With r2SCAN+rVV10, we obtain for one Ne atom on free-standing graphene with a six-atom hole (one ring) whose 6 rim atoms are replaced by O (at the transition state for passing through) a distance from the sheet's mid-plane of 0.01 Å, a lateral distance from the defect's centre of 0.00 Å, a Bader charge of Ne of -0.01 e, a shortest distance from the guest Ne to the sheet's O of 2.83 Å, a widening of the opening (mean in-plane move of the nearest atoms away from the guest) of 0.00 Å and a largest displacement of an atom of the sheet of 0.00 Å. With r2SCAN+rVV10, we obtain for Ti adatom on freestanding O-doped divacancy graphene with 4 O atoms substituted at the vacancy edge (at the site where it adsorbs) (remark: this method missed its lab check) a distance from the sheet's mid-plane of 0.84 Å. Calculations on one Sn atom on free-standing monolayer 1H-MoS2 with one Mo vacancy (where it lands) with r2SCAN+rVV10 (remark: this method missed its lab check) yield a distance from the sheet's mid-plane of 2.82 Å. Calculations on one Mo atom on free-standing pristine monolayer 1T-TiS2 (where it lands) with r2SCAN+rVV10 (remark: this method missed its lab check) yield a distance from the sheet's mid-plane of 2.12 Å. Calculations on one Sn atom on free-standing pristine monolayer 1T-PtS2 (where it lands) with r2SCAN+rVV10 (remark: this method missed its lab check) yield a distance from the sheet's mid-plane of 3.09 Å. Calculations on single Ga adatom on a free-standing pristine 1H-WS2 monolayer (at the site where it adsorbs) with r2SCAN+rVV10 (remark: this method missed its lab check) yield a distance from the sheet's mid-plane of 3.45 Å. With r2SCAN+rVV10, we obtain for free-standing defect-free H-phase MoS2 monolayer with one Li adatom, at 4% biaxial tensile strain (at the top of the penetration barrier) a distance from the sheet's mid-plane of 0.25 Å, a Bader charge of Li of 0.81 e, a Hirshfeld moment of Li of 0.07 μB, a net spin moment of 3 μB, a shortest Li-Mo distance of 2.26 Å and a shortest Li-S distance of 2.29 Å. Calculations on one Bi atom on free-standing monolayer 1T-PtS2 with two S vacancies, one in each face and as close as they can be (at the transition state for passing through) with r2SCAN+rVV10 yield a distance from the sheet's mid-plane of 0.23 Å, a Bader charge of Bi of 0.99 e, a Hirshfeld moment of Bi of 0.03 μB, a net spin moment of 1 μB, a shortest Bi-Pt distance of 2.55 Å and a shortest Bi-S distance of 2.58 Å. Calculations on one Sr atom on free-standing pristine monolayer 1T-PtS2 (at its deepest site) with r2SCAN+rVV10 yield a distance from the sheet's mid-plane of 2.95 Å, a Bader charge of Sr of 1.55 e, a Hirshfeld moment of Sr of 0.00 μB, a net spin moment of 0 μB, a shortest Sr-S distance of 2.75 Å and a shortest Sr-Pt distance of 3.03 Å. With r2SCAN+rVV10, we obtain for Sc single atom + V_Se(top) + V_Se(bottom), same column, in free-standing 1H-WSe2 monolayer (at the top of the penetration barrier) a distance from the sheet's mid-plane of 0.79 Å, a Bader charge of Sc of 1.43 e, a Hirshfeld moment of Sc of 0.00 μB, a net spin moment of 1 μB, a shortest Sc-W distance of 2.63 Å and a shortest Sc-Se distance of 2.70 Å. Calculations on a single Y adatom on suspended graphene containing a divacancy with its 4 edge atoms alternately replaced by N and O (at the top of the penetration barrier) with r2SCAN+rVV10 yield a distance from the sheet's mid-plane of 1.05 Å, a Bader charge of Y of 2.09 e, a Hirshfeld moment of Y of 0.05 μB, a net spin moment of 1 μB, a shortest Y-O distance of 2.15 Å and a shortest Y-N distance of 2.20 Å. With r2SCAN+rVV10, we obtain for one rhodium atom on an unsupported 1H-MoS2 monolayer with two neighbouring columns of sulfur removed (at the site where it adsorbs) (remark: this method missed its lab check) a distance from the sheet's mid-plane of 1.88 Å. Calculations on Bi/h-BN (one Bi atom, pristine unsupported monolayer) (at the site where it adsorbs) with r2SCAN+rVV10 (remark: this method missed its lab check) yield a distance from the sheet's mid-plane of 3.53 Å. With r2SCAN+rVV10, we obtain for one Co atom on free-standing monolayer graphene with a single C vacancy at 4% biaxial stretching (at the site where it adsorbs) (remark: this method missed its lab check) a distance from the sheet's mid-plane of 0.79 Å. Calculations on one Pt atom on free-standing pristine monolayer GaS (at its deepest site) with r2SCAN+rVV10 yield a distance from the sheet's mid-plane of 0.31 Å, a Bader charge of Pt of -1.23 e, a Hirshfeld moment of Pt of 0.00 μB, a net spin moment of 0 μB and a shortest Pt-Ga distance of 2.42 Å. With r2SCAN+rVV10, we obtain for single Ir adatom on a free-standing pristine 1H-WSe2 monolayer (at the site where it adsorbs) (remark: this method missed its lab check) a distance from the sheet's mid-plane of 2.71 Å.